Calculated properties

## indium aluminum phosphide (InAlP₂) (P-4m2), Cl in an interstitial position, Δμi = 0 for all elements, relative to the elemental phases
r2SCAN with HSE06 band edges results
remark: a lower state may be missing; not checked against measurements
energy of defect formation with the Fermi level at the gap centre: 1.45 eV
lowest-formation-energy charge state at midgap: 1 e

## InAl3As4 (P-43m), Sc on In's site, an ordered alloy, with the pure elements as reservoirs
r2SCAN with HSE06 band edges results
remark: not checked against measurements
energy of defect formation with the Fermi level at the gap centre: -0.99 eV
lowest-formation-energy charge state at midgap: 0.00 e

## zinc-blende GaSb, Pt incorporated on the Ga sublattice, Δμi = 0 for all elements, relative to the elemental phases
HSE results
remark: an unsure finite-size correction; a hybrid suits this metal reservoir poorly; not checked against measurements
energy of defect formation with the Fermi level at the gap centre: 0.93 eV
lowest-formation-energy charge state at midgap: -1 e
defect formation energy of the 0 charge state for EF at the valence band edge: 1.04 eV
defect formation energy of the -1 charge state for EF at the valence band edge: 1.37 eV
defect formation energy of the -2 charge state for EF at the valence band edge: 2.09 eV

## hafnium zirconium oxide (HfZrO₄) (P2₁), Ag in an interstitial position, ordered alloy, chemical potentials referenced to the elemental phases
HSE results
remark: a lower state may be missing; not checked against measurements
energy of defect formation with the Fermi level at the gap centre: 5.80 eV
lowest-formation-energy charge state at midgap: 1 e
defect formation energy of the +3 charge state for EF at the valence band edge: 0.83 eV
defect formation energy of the +2 charge state for EF at the valence band edge: 1.64 eV
defect formation energy of the +1 charge state for EF at the valence band edge: 2.93 eV

## rutile TiO₂ (P4₂/mnm), Co incorporated on the Ti sublattice, Δμi = 0 for all elements, relative to the elemental phases
rev-vdW-DF2 with HSE06 band edges results
remark: not checked against measurements
energy of defect formation with the Fermi level at the gap centre: 6.59 eV
lowest-formation-energy charge state at midgap: -1 e

## Al4Sb3As (P-43m), B on Al's site, an ordered alloy, with the pure elements as reservoirs
HSE results
remark: not checked against measurements
energy of defect formation with the Fermi level at the gap centre: 2.15 eV
lowest-formation-energy charge state at midgap: 0.00 e
defect formation energy of the 0 charge state for EF at the valence band edge: 2.15 eV

## trigonal YOF, Bi incorporated on the Y sublattice, Δμi = 0 for all elements, relative to the elemental phases
rev-vdW-DF2 with HSE06 band edges results
remark: not checked against measurements
energy of defect formation with the Fermi level at the gap centre: 6.53 eV
lowest-formation-energy charge state at midgap: 0.00 e

## Aurivillius-phase SrBi2Ta2O9 (Cmc21), interstitial Pd, with the pure elements as reservoirs
r2SCAN with HSE06 band edges results
remark: a lower state may be missing; not checked against measurements
energy of defect formation with the Fermi level at the gap centre: 1.32 eV
lowest-formation-energy charge state at midgap: 2 e

## alpha-MoTe₂, Ga incorporated on the Mo sublattice, Δμi = 0 for all elements, relative to the elemental phases
rev-vdW-DF2 with HSE06 band edges results
remark: not checked against measurements
energy of defect formation with the Fermi level at the gap centre: 2.69 eV
lowest-formation-energy charge state at midgap: -1 e

## Mg3CdTe4 (P-43m), Gd on Cd's site, an ordered alloy, with the pure elements as reservoirs
r2SCAN+rVV10 with HSE06 band edges results
remark: the guest's 4f shell is frozen; not checked against measurements
energy of defect formation with the Fermi level at the gap centre: -1.63 eV
lowest-formation-energy charge state at midgap: 1 e

## B-Nb₂O₅, Ir incorporated on the Nb sublattice, Δμi = 0 for all elements, relative to the elemental phases
rev-vdW-DF2 with HSE06 band edges results
remark: not checked against measurements
energy of defect formation with the Fermi level at the gap centre: 7.96 eV
lowest-formation-energy charge state at midgap: 0.00 e

## tetragonal perovskite PbTiO₃, Pd incorporated on the Pb sublattice, Δμi = 0 for all elements, relative to the elemental phases
r2SCAN with HSE06 band edges results
remark: not checked against measurements
energy of defect formation with the Fermi level at the gap centre: 2.51 eV
lowest-formation-energy charge state at midgap: 0.00 e

## magnesium zinc selenide (MgZn₇Se₈) (F-43m), K in an interstitial position, ordered alloy, chemical potentials referenced to the elemental phases
HSE results
remark: a lower state may be missing; not checked against measurements
energy of defect formation with the Fermi level at the gap centre: 1.34 eV
lowest-formation-energy charge state at midgap: 1 e
defect formation energy of the +1 charge state for EF at the valence band edge: 0.09 eV

## cubic La2O3 (Ia-3), In on La's site, on the 8a site with 6 O neighbours at a mean 2.45 Å, with the pure elements as reservoirs
rev-vdW-DF2 with HSE06 band edges results
remark: not checked against measurements
energy of defect formation with the Fermi level at the gap centre: 5.47 eV
lowest-formation-energy charge state at midgap: 0.00 e

## CdI2-type HfS₂, Mn in an interstitial position, Δμi = 0 for all elements, relative to the elemental phases
rev-vdW-DF2 with HSE06 band edges results
remark: a lower state may be missing; not checked against measurements
energy of defect formation with the Fermi level at the gap centre: -0.88 eV
lowest-formation-energy charge state at midgap: 2 e

## gallium aluminum nitride (GaAl₇N₈) (Cm), Gd incorporated on the Al sublattice, chemically ordered alloy, 2a site, 4 N neighbors, mean bond length 1.90 Å, elemental reservoirs
rev-vdW-DF2 with HSE06 band edges results
remark: not converged with the cell's size; the guest's 4f shell is frozen; not checked against measurements
energy of defect formation with the Fermi level at the gap centre: 2.07 eV
lowest-formation-energy charge state at midgap: 0.00 e

## ZnTe (F-43m), interstitial Li, with the pure elements as reservoirs
r2SCAN+rVV10 with HSE06 band edges results
remark: a lower state may be missing; not checked against measurements
energy of defect formation with the Fermi level at the gap centre: -0.49 eV
lowest-formation-energy charge state at midgap: 1 e

## Al2SbAs (P-4m2), Si on Al's site, an ordered alloy, with the pure elements as reservoirs
rev-vdW-DF2 with HSE06 band edges results
remark: not checked against measurements
energy of defect formation with the Fermi level at the gap centre: 1.07 eV
lowest-formation-energy charge state at midgap: 1 e

## ferroelectric LiNbO₃, Ti incorporated on the Nb sublattice, Δμi = 0 for all elements, relative to the elemental phases
HSE results
remark: a hybrid suits this metal reservoir poorly; not checked against measurements
energy of defect formation with the Fermi level at the gap centre: 0.31 eV

## rhombohedral LaAlO₃, Mo in an interstitial position, Δμi = 0 for all elements, relative to the elemental phases
HSE results
remark: a lower state may be missing; a hybrid suits this metal reservoir poorly; not checked against measurements
energy of defect formation with the Fermi level at the gap centre: 8.34 eV
lowest-formation-energy charge state at midgap: 2 e
defect formation energy of the +2 charge state for EF at the valence band edge: 2.86 eV
defect formation energy of the +1 charge state for EF at the valence band edge: 5.96 eV
defect formation energy of the 0 charge state for EF at the valence band edge: 9.74 eV
defect formation energy of the -1 charge state for EF at the valence band edge: 14.45 eV

## rhombohedral MoS₂, Ce incorporated on the Mo sublattice, Δμi = 0 for all elements, relative to the elemental phases
rev-vdW-DF2 with HSE06 band edges results
remark: not checked against measurements
energy of defect formation with the Fermi level at the gap centre: 0.42 eV
lowest-formation-energy charge state at midgap: -2 e

## magnesium zinc selenide (MgZn₃Se₄) (P-43m), C incorporated on the Zn sublattice, ordered alloy, chemical potentials referenced to the elemental phases
HSE results
remark: not checked against measurements
energy of defect formation with the Fermi level at the gap centre: 6.77 eV
lowest-formation-energy charge state at midgap: 1 e
defect formation energy of the +2 charge state for EF at the valence band edge: 4.46 eV
defect formation energy of the +1 charge state for EF at the valence band edge: 5.45 eV
defect formation energy of the 0 charge state for EF at the valence band edge: 7.14 eV
defect formation energy of the -1 charge state for EF at the valence band edge: 8.96 eV

## luzonite Ga₃AlAs₄ (P-43m), Pb incorporated on the Ga sublattice, ordered alloy, chemical potentials referenced to the elemental phases
rev-vdW-DF2 with HSE06 band edges results
remark: not checked against measurements
energy of defect formation with the Fermi level at the gap centre: 1.79 eV
lowest-formation-energy charge state at midgap: 1 e

## Ge4Se3S (P-1), O on S's site, an ordered alloy, with the pure elements as reservoirs
r2SCAN+rVV10 with HSE06 band edges results
remark: not checked against measurements
energy of defect formation with the Fermi level at the gap centre: -1.12 eV
lowest-formation-energy charge state at midgap: 0.00 e

## Bi₃SbTe₆ (R-3m), Cr in an interstitial position, ordered alloy, chemical potentials referenced to the elemental phases
rev-vdW-DF2 with HSE06 band edges results
remark: a lower state may be missing; not checked against measurements
energy of defect formation with the Fermi level at the gap centre: 0.96 eV
lowest-formation-energy charge state at midgap: 1 e

## BiSbTe₃ (P2/m), Cr in an interstitial position, ordered alloy, chemical potentials referenced to the elemental phases
rev-vdW-DF2 with HSE06 band edges results
remark: an unsure finite-size correction; a lower state may be missing; not checked against measurements
energy of defect formation with the Fermi level at the gap centre: 1.05 eV
lowest-formation-energy charge state at midgap: 1 e

## zinc-blende BP (F-43m), Pt in an interstitial position, Δμi = 0 for all elements, relative to the elemental phases
HSE results
remark: a lower state may be missing; a hybrid suits this metal reservoir poorly; not checked against measurements
energy of defect formation with the Fermi level at the gap centre: 6.36 eV
lowest-formation-energy charge state at midgap: 0.00 e
defect formation energy of the +2 charge state for EF at the valence band edge: 5.85 eV
defect formation energy of the +1 charge state for EF at the valence band edge: 5.97 eV
defect formation energy of the 0 charge state for EF at the valence band edge: 6.36 eV

## magnesium zinc selenide (MgZnSe₂) (P-4m2), Pd incorporated on the Mg sublattice, ordered alloy, chemical potentials referenced to the elemental phases
r2SCAN+rVV10 with HSE06 band edges results
remark: not checked against measurements
energy of defect formation with the Fermi level at the gap centre: 3.82 eV
lowest-formation-energy charge state at midgap: 0.00 e

## gallium aluminum arsenide (Ga₇AlAs₈) (F-43m), Mn in an interstitial position, ordered alloy, chemical potentials referenced to the elemental phases
HSE results
remark: a lower state may be missing; a hybrid suits this metal reservoir poorly; not checked against measurements
energy of defect formation with the Fermi level at the gap centre: 1.07 eV
lowest-formation-energy charge state at midgap: 2 e
defect formation energy of the +2 charge state for EF at the valence band edge: -0.41 eV
defect formation energy of the +1 charge state for EF at the valence band edge: 0.71 eV

## cristobalite-like GeSe₂ (I-42d), Bi incorporated on the Se sublattice, Δμi = 0 for all elements, relative to the elemental phases
HSE results
remark: not checked against measurements
energy of defect formation with the Fermi level at the gap centre: 1.39 eV
lowest-formation-energy charge state at midgap: 0.00 e
defect formation energy of the +3 charge state for EF at the valence band edge: 0.27 eV
defect formation energy of the +1 charge state for EF at the valence band edge: 0.31 eV
defect formation energy of the 0 charge state for EF at the valence band edge: 1.39 eV
defect formation energy of the -1 charge state for EF at the valence band edge: 3.16 eV

## MgAl₂O₄ spinel, Sr incorporated on the Al sublattice, Δμi = 0 for all elements, relative to the elemental phases
rev-vdW-DF2 with HSE06 band edges results
remark: not converged with the cell's size; not checked against measurements
energy of defect formation with the Fermi level at the gap centre: 4.53 eV
lowest-formation-energy charge state at midgap: -1 e

## rhombohedral BaTiO₃, Ru incorporated on the Ba sublattice, Δμi = 0 for all elements, relative to the elemental phases
HSE results
remark: a hybrid suits this metal reservoir poorly; not checked against measurements
energy of defect formation with the Fermi level at the gap centre: 6.88 eV
lowest-formation-energy charge state at midgap: 1 e
defect formation energy of the +4 charge state for EF at the valence band edge: -0.38 eV
defect formation energy of the +2 charge state for EF at the valence band edge: 2.88 eV
defect formation energy of the +1 charge state for EF at the valence band edge: 4.80 eV
defect formation energy of the 0 charge state for EF at the valence band edge: 7.47 eV